According to r2SCAN-L, a 2D sheet of bismuth selenobromide (BiSeBr) (P6<sub>3</sub>mc, No. 186) (1 layer) (remark: doubtful) has an ionization energy of 6.59 eV.
At the DFT (PBEsol) level, a Hg-for-In substitution (Hg<sub>In</sub>) (site 3 of 4) in Ga<sub>3</sub>In<sub>4</sub>As<sub>7</sub> (Cm, No. 8) (1 in 12) (remark: doubtful) shows a substitution energy of 0.99 eV.